Calculated properties

Q: What does r2SCAN with HSE06 band edges give for In on Y's site in cubic Y2O3 [Ia-3] (on the 8a site with 6 O neighbours at a mean 2.28 Å) (remark: the host's gap may be too narrow)?
A: The (0/2-) level relative to the valence band maximum is 4.81 eV and the (0/2-) level's depth below the conduction band minimum is 0.84 eV.

Task: estimate the DD-RSH-CAM result for a Ru interstitial defect in ordered Ga0.125Al0.875N [Cm] (ordered phase of the alloy) (remark: a lower state may be missing; less sure for a partly filled d or f shell; a charge may not be stable; this method missed its lab check).
Answer: (+/0) level relative to the valence band maximum 4.38 eV, (+/0) level's depth below the conduction band minimum 1.61 eV, (0/-) level relative to the valence band maximum 4.60 eV and (0/-) level's depth below the conduction band minimum 1.39 eV

Q: What does DFT-HSE06 give for O_i defect in amorphous In-Ga-Zn oxide, cation ratio In:Ga:Zn = 1:3:6 (site with a peroxo group for q = 0, binding Ga (1.88 Å) and Zn (2.04 Å) through one O, Ga (1.99 Å) and Zn (2.00 Å) through the other) (remark: a learned potential made the glass; not checked against measurements, and a related check on crystals missed; one site in one model)?
A: The (0/2-) level relative to the valence band maximum is 1.53 eV.

Q: What does dielectric-dependent range-separated hybrid r2SCAN give for Sn on Se's site in free-standing monolayer 1T-PtSe2 (remark: an unsure charge correction; such values missed their lab check)?
A: The (2+/+) level relative to the valence band maximum is -0.19 eV, the (2+/+) level's depth below the conduction band minimum is 2.66 eV and the (+2/+1) charge transition level relative to the vacuum level is -6.63 eV.